DFT results

3C-SiC
functional: LDA (VWN)
electron band mass: 0.29 m_e
expt.: electron mass = 0.31 m_e (zincblende)